Calculations on an oxygen vacancy neighboring a zirconium atom occupying a silicon lattice site in low quartz (SiO₂) (charge -1, spin 1/2, about C1 symmetry, nucleus: O with 2 Si at 1.60 to 1.68 Å, 3.91 Å from the atom with the most spin) with HSE06 hybrid DFT yield an isotropic ¹⁷O hyperfine coupling a of -5.47 MHz, an axial ¹⁷O hyperfine coupling b (A∥ = a + 2b) of -1.91 MHz, a quadrupole coupling eQVzz/h of ¹⁷O of -4.89 MHz, a field-gradient asymmetry η of 0.32, a net spin on the atom (in its Voronoi cell) of 0.015 electrons and a net s spin on the atom (in its PAW sphere) of 0.001 electrons.